| formula | space group | case | experimental value | theory | remark | result |
|---|---|---|---|---|---|---|
| amorphous multicomponent oxide with In, Ga and Zn cations in a mole ratio of 10:1:1 | - | Ga atom (bonded to 4 O; to 5 O without the defect; 3.02 Å from the defect) at interstitial H (charge -1; as H on metal; nearest metals In at 1.7 Å, Zn at 2.2 Å, Ga at 3.0 Å, In at 3.1 Å and In at 3.5 Å) | - | r²SCAN | such values missed their lab check; a learned potential made the glass; usually not the lowest form at this charge; includes a lasting rearrangement of the glass | C_Q (e²qQ/h) of ⁷¹Ga 18.3 MHz; EFG asymmetry parameter η 0.81 |
| Si | - | Bi_Si-Si_i, spin-polarized, total moment 0 μB at charge state +3 and 1 μB at charge state +2 | - | DD-r²SCAN | one charge is never the lowest (negative U); the pair isn't bound at some charges | mass-weighted atomic displacement between the relaxed +3 and +2 charge states 2.94 amu^½ Å; maximum atomic displacement between charge states +3 and +2 0.48 angstrom |
| atomic F adsorbed on Al-terminated γ-TiAl(110) precovered with 17.5 Al per nm² | - | surface cell area 1.37 nm² | - | optB88-vdW//rev-vdW-DF2 | the same calculation in rev-vdW-DF2 missed its lab check on clean surfaces | adsorbate binding energy (negative = attractive) -5.65 eV; change in E_ads with respect to the pristine surface (positive = less strongly bound) -0.28 eV |
| amorphous multicomponent oxide with In, Ga and Zn cations in a mole ratio of 3:2:1 | - | In atom (bonded to 6 O at 2.12 to 2.31 Å), defect-free, melt-quenched sample 5 | - | r²SCAN with semicore states | such values missed their lab check, which had only other elements; a learned potential made the glass | ¹¹⁵In nuclear quadrupole coupling constant (C_Q) -166 MHz |
| SnS2 | P-3m1, no. 164 | 1T, shear along [-1100] on (0001), with the other stress components fully relaxed | - | r²SCAN+rVV10 | the indices depend on the axes' setting, which may be turned 180° about c from the usual one | strain normal to the shear plane at 14% shear strain 4.9 %; strain normal to the shear plane at 17.5% shear strain 7.0 % |
| amorphous gallium-zinc oxide (1:1 Ga:Zn) | - | Zn atom (bonded to 4 O; 3.42 Å from the defect) at an O vacancy (charge 0; the missing O was bonded to 2 Ga and 2 Zn; nearest metals Ga at 1.2 Å, Ga at 1.6 Å, Zn at 2.4 Å, Zn at 2.4 Å and Zn at 3.4 Å) | - | r²SCAN | not checked against measurements; a learned potential made the glass; with the core hole its sign may differ | ΔEB(Zn 1s, initial state) with respect to the pristine-film Zn average -0.42 eV; ΔEB(Zn 1s, initial state) with respect to the same site in the defect-free cell -0.09 eV |
| gaseous TaEt | - | name: ethyltantalum | - | binary-encounter-Bethe (BEB) theory on G0W0 levels//ωB97X-D3(BJ) | not checked against measurements | maximum total EI cross section 14.1 Å²; electron kinetic energy at the ionisation cross-section peak (E_peak) 58 eV |
| the reaction cyclo[C(CH2O)CHCHCHCH]* → cyclo[C(CH2)CHCHCHCH]* + O* on Rh(100) | - | - | - | harmonic transition-state theory on rev-vdW-DF2 | this method missed its lab check on barriers | log10(kf/s⁻¹) at 200 °C 3.8; log10(kf/s⁻¹) at 300 °C 5.5; log10(kf/s⁻¹) at 400 °C 6.7; log10 kb (s⁻¹ per site, unit coverages) at 300 °C 1.4 |
| H-covered 3C-SiC(001)-2×1 | - | reaction SiH3(g) + H* → SiH4(g) (abstraction by a radical) at a surface Si atom, 1.52 nm² cell | - | transition-state theory on ωB97M-V//r²SCAN+rVV10 | r2SCAN+rVV10 missed its lab check on barriers; a barrierless path may exist | log10 of the number of barrier crossings per second per free site from the gas at 1 Torr, 1100 °C 4.0; log10 of the number of barrier crossings per second per free site from the gas at 1 Torr, 1350 °C 4.2; log10 of the number of barrier crossings per second per free site from the gas at 1 Torr, 1600 °C 4.4 |
| gaseous NbCl5(NH3) | - | name: amminepentachloroniobium | - | binary-encounter-Bethe (BEB) theory on G0W0 levels//ωB97X-D3(BJ) | not checked against measurements | maximum total EI cross section 25.3 Å²; electron kinetic energy at the ionisation cross-section peak (E_peak) 69 eV |
| interstitial H near the interface of amorphous Al2O3 on amorphous SiO2 | - | 1.5 Å into the amorphous Al2O3 from interface 1, bonded to 1 O at charge +1, bonded to 2 Al at charge -1 | - | r²SCAN | one site in one model; one charge is only metastable; the H stays a proton, with its electrons on the stack's own atoms; its depth differs with its charge; the same calculation in HSE06 missed its lab check | thermodynamic transition level ε(+1/0) relative to the valence band maximum of amorphous Al2O3 4.43 eV |
| Ce-doped polar orthorhombic HfO2 (Pca2₁) with Ce on 12.5% of cation sites | - | (001) film, +2% biaxial strain, Hf28Ce4O64 SQS cell, homogeneous polarization switching via the tetragonal phase | - | r²SCAN+rVV10 | the tetragonal structure is distorted | volume per cation at the transition state 35.28 Å³; computed electronic band gap (at the transition state) 2.38 eV |
| Q³ α-cristobalite SiO2(101) surface (4.9 SiOH nm⁻²) | - | band of the bend of OH bonded to Hf and Si (mixed with the Si-O stretch of OH bonded to Si; bend of OH bonded to Si; the higher in wavenumber of 2 such; 2 modes per cell) at the reacting site before the step Hf-O-H* + InMe3 → Hf-O-InMe2* + CH4 (earlier: HfCl4 binds at O-H and loses Cl as HCl, then H2O replaces the grafted group's Cl with OH, releasing HCl (three times)), cell area 1.6 nm² | - | GGA-PBEsol | not checked against measurements | infrared intensity per cell for polarization perpendicular to the surface 230 km/mol |
| Ti2N | P4_2/mnm, no. 136 | vacancy-mediated Hf diffusion, substitutional on the Ti site, paired with a Ti vacancy, chemical potentials limited by the elemental phases or spontaneous vacancy formation, competing compounds neglected | - | RPBE on r²SCAN geometries | the same calculation in r2SCAN missed its lab check; diffusion in real samples may be far faster | activation energy for diffusion including vacancy formation in the titanium-rich limit 5.58 eV; activation energy for diffusion including vacancy formation in the nitrogen-rich limit 3.80 eV |
| diffusion of Pb along the Rh(111)–α-Al2O3(0001) coincidence boundary, Al2O3 being Al-terminated | - | 3:1 supercell match, relative rotation 30°, with the strain (-2.2% and -2.2%) applied to Al2O3 | - | r²SCAN | this method missed its lab check; an idealized interface; the cell's two interfaces act on each other across the thin layer | segregation energy from the Rh lattice interior, most stable bulk site as reference (negative = stable segregation) -1.23 eV |
| HfZrO4 | Pc, no. 7 | C_O-H_i, 2Hf+1Zr-coordinated O site (mean 2.11 Å), net spin polarization 1 μB in the 0 charge state and 0 μB in the -1 charge state, -1 state taken in its metastable configuration | - | DD-r²SCAN + one-dimensional multiphonon theory with HSE06 coupling | one charge is never the lowest (negative U); the host also self-traps holes; from an extrapolated curve; other routes probably dominate; depends on where the coupling is taken; such values missed their lab check badly, and real capture can be far faster | direct MPE hole capture cross section at room temperature (initial charge -1) 1.2e-22 cm² |
| I transfer to the surface (SiH2I2* → SiH2I* + I*) on the Si-terminated NiSi2(111) slab with a preadsorbed Cl layer of 8.7 atoms nm⁻² | - | surface cell area 1.15 nm² | - | harmonic transition-state theory on r²SCAN+rVV10//rev-vdW-DF2 | the same calculation in rev-vdW-DF2 missed its lab check on clean surfaces' barriers; the surface itself rearranges; the layer rearranges into a higher form than its reference, and a lower one may exist; an adsorbed state may be short-lived; the barrier may be too high, as the path starts above the reactants' lowest state | log10 kb (s⁻¹ per site, unit coverages) at 300 °C 3.0 |
| surface reaction Ru(cyclo[CCHCHCHCHCH])_ads → Ru_ads + cyclo[CCHCHCHCHCH]_ads on Ru(0001) | - | - | - | harmonic transition-state theory on r²SCAN+rVV10//rev-vdW-DF2 | the same calculation in rev-vdW-DF2 missed its lab check on barriers; an adsorbate's ring lies on the surface, and has nearly left its metal | log10(kf/s⁻¹) at 200 °C 8.5; log10(kf/s⁻¹) at 300 °C 9.3; log10(kf/s⁻¹) at 400 °C 9.8 |
| ZB ZnO containing cerium dopants on 2.08% of cation sites and compensating cation vacancies at a site fraction of 2.08% | - | zero pressure, one Zn46CeO48 SQS | - | GGA-PBEsol | the same calculation in HSE06 missed its lab check | computed electronic band gap (counting any defect levels) 0.76 eV |
| SiH3SiH2/NbSi2(10-12) (Si termination, CH3O precoverage 7.8 nm⁻²) | - | surface cell area 1.53 nm² | - | RPBE//rev-vdW-DF2 | the same calculation in rev-vdW-DF2 missed its lab check on clean surfaces; the surface itself rearranges; an adsorbed state may be short-lived; the clean surface was searched harder than the layer | change in E_ads with respect to the pristine surface (positive = less strongly bound) 2.44 eV |
| GaP | - | Te_P, chemical potentials referenced to the elemental phases | - | rev-vdW-DF2 with HSE06 band edges | not checked against measurements | formation energy with the Fermi level at midgap 1.11 eV; q minimizing the formation energy E_f(q) at EF = Eg/2 above the VBM 1 e |
| one Au adatom on strained Ag(111) (εxx = εyy = +1.5%) | - | - | - | transition-state theory on RPBE with r²SCAN+rVV10's prefactor | not checked against measurements | rate constant k_hop(25 °C) per path, easiest direction 4.9e+10 s⁻¹ |
| interstitial H in amorphous In-Si-Zn-O with an In:Si:Zn atomic ratio of 3:1:2 | - | - | - | DD-PBE0 | a learned potential made the glass; not checked against measurements; in r2SCAN it would probably ionise first at some sites | σ of the lowest single-hop Em over sites (H transfer from metal to metal, charge -1) 0.47 eV |
| amorphous multicomponent oxide with In, Ga and Zn cations in a mole ratio of 3:1:1 | - | O atom (neighbours Ga at 1.92 Å (which has 5 O), In at 2.08 Å (4 O), Zn at 2.09 Å (5 O), In at 2.22 Å (6 O)), defect-free, melt-quenched sample 8 | - | HSE06 ΔSCF on r²SCAN geometries | not checked against measurements; a learned potential made the glass | O 1s binding energy relative to the average for oxygen in the defect-free film 0.64 eV |
| Ge | - | Pt_Ge, lowest-energy configuration for each charge state | Ge (Fd-3m): defect level below the conduction band 0.17 eV (for Pt, electron trap, donor assignment questioned, DLTS) | r²SCAN | the spin is unsure | E(+1/0) - E_VBM 0.04 eV; ∂(ε(+1/0) − E_VBM)/∂P -6 meV/GPa; pressure derivative of the (+1/0) level depth below the conduction-band minimum 53 meV/GPa |
| A-La2O3 | - | Sn_La, spin-polarized, total moment 0 μB at charge state +1 and 1 μB at charge state 0, not the lowest-energy structure but a metastable one at charge state +1 | - | DD-r²SCAN | one charge is never the lowest (negative U); such values missed their lab check | luminescence band width at 0 K for capture of an electron by the defect with charge +1 0.53 eV |
| dissociation of adsorbed SiBrI2 to adsorbed SiBrI and I on Sc/Si-terminated ScSi(010) (unit cell with c < a < b) | - | - | - | RPBE//rev-vdW-DF2 | further bonds break past the saddle | forward activation barrier from the adsorbed reactant 0.06 eV |
| additional silver atom in the amorphous Al2O3 matrix | - | charge state +1, averaged over the lowest-energy site in each cell | - | r²SCAN | this method missed its lab check; a learned potential made the glass | nearest-neighbor distance of Ag 2.29 angstrom |
| zinc-blende InP | F-43m | interstitial P, net spin 0 μB at charge +3 and 1 μB at charge +2 | - | DD-r²SCAN + one-dimensional multiphonon theory with HSE06 coupling | one charge is never the lowest (negative U); one vibration describes it poorly; such values missed their lab check badly, and real capture can be far faster | direct MPE hole capture cross section at room temperature (initial charge +2) 4e-18 cm² |
| reaction CoCp2(g) + 10 O2(g) → Co(s) + 10 CO2(g) + 5 H2(g) | - | - | - | r²SCAN+rVV10//rev-vdW-DF2 | this method missed its lab check, putting depositions too far uphill | electronic contribution to the reaction energy -40.23 eV; Gibbs free energy of reaction at 200 °C and 1 bar partial pressure of each gas -42.67 eV; Gibbs free energy of reaction at 300 °C and 1 bar partial pressure of each gas -43.06 eV; Gibbs free energy of reaction at 400 °C and 1 bar partial pressure of each gas -43.48 eV |
| BN | F-43m, no. 216 | C_B-V_B, charge 0, spin 1, about Cs symmetry, nucleus: N with 3 B at 1.51 to 1.52 Å, 2.75 Å from the atom with the most spin, mean of 2 alike | - | r²SCAN on HSE06 geometries | - | ¹⁴N NQCC 1.35 MHz; N↑ − N↓ in the atom's Voronoi cell 0.523 electrons |
| MoN | Pnma, no. 62 | O_i, lowest-energy site, O kicks out N and occupies its site, O coordinated by 6 Mo and 4 N, host N displaced off-lattice, O referenced to gas-phase O2 | - | r²SCAN | not checked against measurements; the defect's cell may have distorted, which slightly raises its energy; the lowest interstitial has a host atom off its site, which may take a high barrier to reach; in the undisturbed crystal it would dissolve less, bind to vacancies much more strongly and perhaps move faster | solution energy without ZPE correction 0.84 eV; solution energy E_sol including zero-point energy 0.86 eV |